Simulation summary

Within r²SCAN, Sc2Pt4Al3 (Cmce, orthorhombic) is found to have a V/N of 17 Å³/atom.
Within r2SCAN+rVV10, the (10-17) face of ordered Ba0.5Sr0.5O (R-3m, rhombohedral) is found to have a surface energy of 0.8 J/m².